Calculated properties

Crystal; Theory; Remark; Reaction energy for separately adsorbed reactants and products [eV]
dissociation of adsorbed CH₃CH₂OH into adsorbed CH₂CH₂OH and H on Ru(0001); optB88-vdW//rev-vdW-DF2; not checked against measurements; -0.11